Simulation summary

[PBEsol on HSE06 geometries] ZnO (zinc(II) oxide), vacancy-N pair (v_{Zn}–N_{O}), charge +1, spin 1, about C1 symmetry, nucleus: Zn with 3 O at 1.93 to 1.96 Å and 1 N at 2.19 Å, 2.19 Å from the atom with the most spin: CQ(⁶⁷Zn) = 27.1 MHz, Voronoi spin population of the atom = 0.065 electrons